DFT results

We ran DFT-r2SCAN on C15 Zn2Zr and found that its DOS near EF (about ±0.2 eV) is 1.242 states/eV per atom.

When NbWS3Se (space group P3m1) is calculated with rVV10, the DOS near EF (about ±0.2 eV) is 0.466 states/eV per atom.

We ran PBE+D3(BJ) on WTiS3Se (space group P3m1) (remark: doubtful) and found that its DOS near EF (about ±0.2 eV) is 0.185 states/eV per atom.

We ran r2SCAN+D3(BJ) on SnAuInLi (space group F-43m) and found that its DOS near EF (about ±0.2 eV) is 0.420 states/eV per atom and its mean Fermi velocity ⟨vF⟩ is 9.250 10⁵ m/s.

When Al2Au2Th (space group P4/nmm) ((110) in-plane biaxial strain of +0.75%) is calculated with DFT-r2SCAN, the DOS near EF (about ±0.2 eV) is 0.363 states/eV per atom, the elastic strain energy is 1.376 meV atom⁻¹ and the average in-plane stress (tensile positive) is 1.477 GPa.

We ran DFT-PBEsol on A15 Ta3Si (space group Pm-3n) and found that its DOS near EF (about ±0.2 eV) is 1.081 states/eV per atom.

We ran rVV10 on Sn2AsBr (space group Amm2) (at a pressure of 1.5 GPa) (remark: doubtful) and found that its DOS near EF (about ±0.2 eV) is 0.146 states/eV per atom.

We ran DFT-r2SCAN on TiWO4 (space group I-4m2) and found that its DOS near EF (about ±0.2 eV) is 0.304 states/eV per atom.

We ran DFT (LDA) on PbSn2Si (space group Pmm2) ((001) in-plane biaxial strain of -1.5%) (remark: doubtful) and found that its DOS near EF (about ±0.2 eV) is 0.055 states/eV per atom.

We ran DFT-r2SCAN on Hf3Zr (space group Pmm2) (-2.4% biaxial strain in the (010) plane) and found that its DOS near EF (about ±0.2 eV) is 0.702 states/eV per atom and its mean Fermi velocity ⟨vF⟩ is 3.586 10⁵ m/s.

We ran DFT (LDA) on SnNbS4 (space group P2/m) and found that its DOS near EF (about ±0.2 eV) is 0.442 states/eV per atom.

When Ni3PtGe2Si2 (space group Pm) (uniaxial [001] strain of +2%) is calculated with DFT (LDA), the DOS near EF (about ±0.2 eV) is 0.315 states/eV per atom, the elastic strain energy is 2.124 meV atom⁻¹ and the uniaxial normal stress (compression negative) is 2.663 GPa.

When ordered Ta0.5Nb0.5Al3 (space group P4/mmm) ((001) in-plane biaxial strain of +1%) is calculated with DFT-PBEsol, the DOS near EF (about ±0.2 eV) is 0.136 states/eV per atom, the elastic strain energy is 3.104 meV atom⁻¹ and the average in-plane stress (tensile positive) is 3.225 GPa.

We ran DFT (LDA) on Ni2Fe (space group I4/mmm) ((001) in-plane biaxial strain of +2.4%) and found that its DOS near EF (about ±0.2 eV) is 0.777 states/eV per atom, its mean Fermi velocity ⟨vF⟩ is 3.813 10⁵ m/s, its spin polarisation near the Fermi level is -59.06 % and its largest atomic spin magnetic moment is 2.746 μB.

We ran optB86b-vdW on TaNbAs2 (space group R-3m) and found that its DOS near EF (about ±0.2 eV) is 0.879 states/eV per atom and its mean Fermi velocity ⟨vF⟩ is 4.785 10⁵ m/s.

We ran DFT-PBEsol on BaSiSb2 (space group P3m1) and found that its DOS near EF (about ±0.2 eV) is 0.857 states/eV per atom and its mean Fermi velocity ⟨vF⟩ is 3.417 10⁵ m/s.